Computed values

Pd₃In (Pm-3m, #221), lead-for-palladium substitution (PbPd), on 1 of 24 sublattice sites / r2SCAN+SOC (remark: doubtful: it includes the strain energy of another functional's geometry) / substitution energy: -0.2 eV
ScAuGa (11-20) (P6₃/mmc, #194), 8.8-Å-thick slab / r2SCAN+SOC (remark: doubtful: it includes the strain energy of another functional's geometry) / surface energy: 1.6 J/m2
Co2Pt2NiAl, (010) film, about 7 Å thick (on the ordered crystal's own axes), with Ru for the outermost Al / DFT (PBEsol) / net moment: 0.8 μB/atom
Y₂Zr₂N₃ (C2/m, #12) / r2SCAN+D3(BJ)-ATM+SOC (remark: doubtful: it includes the strain energy of another functional's geometry) / energy of formation: -1.7 eV/atom